DFT results

crystal  space group  theory  result
Mg4Pt3AuGa2  C2  r2SCAN+SOC  average volume per atom 17.7 Å³/atom
cubic Mg3Te2Cl2  I213, cubic  PBEsol+D3  me* 0.66 m_e
trigonal Ba2Au  P-3m1, trigonal  HSE  stiffness matrix element C13 5.44 GPa; stiffness matrix element C33 16.59 GPa; stiffness matrix element C44 3.68 GPa; Voigt-Reuss-Hill Poisson ratio ν_VRH 0.290; longitudinal wave speed cL in a polycrystal 1.931 km s⁻¹; polycrystalline transverse sound velocity 1.050 km s⁻¹
orthorhombic Hg3ZnSTe3  Amm2, orthorhombic  r²SCAN  maximum zone-centre phonon frequency ω_max of the modelled cell 216.8 cm^-1